First-principles data

CaZnPtGe2 in I-4m2 | DFT-PBEsol | mean density of states in a window of roughly ±0.2 eV centred on E_F: 0.337 states/eV per atom